Crystal	Space group	Case	Theory	Calculated band gap E_g [eV]	lab value
silicon carbide (SiC)	P42/mnm, #136	+1.6% equibiaxial strain in (001)	r²SCANh	3.04	unstrained SiC (6H, P63mc): band gap = 3.02 eV (0 K, indirect)